{"compound": "rhombohedral MoS2", "system": "-1.6% biaxial strain in the (0001) plane", "method": "rev-vdW-DF2", "E_strained − E_unstrained [meV atom⁻¹]": 8.013, "average in-plane stress (tensile positive) [GPa]": -4.571}
{"compound": "CdHgSTe", "space_group": "Cm", "system": "+3.6% shear strain between [010] and [001]", "method": "PET-OMAD-S (machine-learned potential)", "E_strained − E_unstrained [meV atom⁻¹]": 1.734, "τ [GPa]": 0.528}
{"compound": "BaAg2Si2", "space_group": "I4/mmm", "system": "-2% biaxial strain in the (110) plane", "method": "PET-OMat-S (machine-learned potential)", "E_strained − E_unstrained [meV atom⁻¹]": 6.026, "average in-plane stress (tensile positive) [GPa]": -2.244}
{"compound": "rhombohedral BaLaNO", "space_group": "R3m", "system": "+1.5% biaxial strain in the (10-10) plane, other dimensions held", "method": "AM05", "E_strained − E_unstrained [meV atom⁻¹]": 5.681, "average in-plane stress (tensile positive) [GPa]": 2.990}
{"compound": "SnO2", "space_group": "Pbca", "system": "+1.5% biaxial strain in the (001) plane, other dimensions held", "method": "SevenNet-l3i5 (machine-learned potential)", "E_strained − E_unstrained [meV atom⁻¹]": 5.919, "average in-plane stress (tensile positive) [GPa]": 4.680}
{"compound": "Cu", "space_group": "Fm-3m", "system": "+2% uniaxial strain along [110]", "method": "PET-OMat-S (machine-learned potential)", "E_strained − E_unstrained [meV atom⁻¹]": 1.755, "stress along the uniaxial loading direction (positive for tension) [GPa]": 2.219}
{"compound": "triclinic Bi5SbWO12", "space_group": "P1", "system": "+1.5% biaxial strain in the (010) plane", "method": "DFT-PBEsol", "E_strained − E_unstrained [meV atom⁻¹]": 2.719, "average in-plane stress (tensile positive) [GPa]": 1.878}
{"compound": "monoclinic ZnCdSn3O8", "space_group": "Cm", "system": "+1.5% uniaxial strain along [010], other dimensions held", "method": "PET-MAD-S 1.6 (machine-learned potential)", "E_strained − E_unstrained [meV atom⁻¹]": 2.461, "stress along the uniaxial loading direction (positive for tension) [GPa]": 4.056}